a hexagonal ErPt₂Ga(101̄0) slab (P6₃/mmc) was studied in r2SCAN meta-GGA, where its surface energy equals 1.51 J/m².
a hexagonal CsRbSi₄O₉(101̄1) slab (P6₃) was studied in r2SCAN meta-GGA (remark: may be polar), where its surface energy equals 1.37 J/m².
a tetragonal CoSn₂(1 1 0) slab (I4/mcm) was studied in r2SCAN meta-GGA, where its surface energy equals 0.74 J/m².
The (101) surface of Cd2Be5Te7 (I-4m2) was studied in r2SCAN+rVV10 (remark: perhaps lowered by a distortion), where its surface energy equals 0.51 J/m².
Within r2SCAN meta-GGA, a monoclinic LiCaY₃GeS₄(2 0 3̄) slab (Cm) (remark: may be polar) is found to have a surface energy of 0.62 J/m².
Within r2SCAN meta-GGA, the (331) surface of Zr3AlGe2Si3 (Cmcm) is found to have a surface energy of 1.60 J/m².
Within r2SCAN meta-GGA, the (114) surface of Sr2FeTiO6 (I4/m) is found to have a surface energy of 1.09 J/m².
Within r2SCAN+rVV10, a tetragonal CaY₆ZrCON₆(0 0 1) slab (P4/mmm) is found to have a surface energy of 1.05 J/m².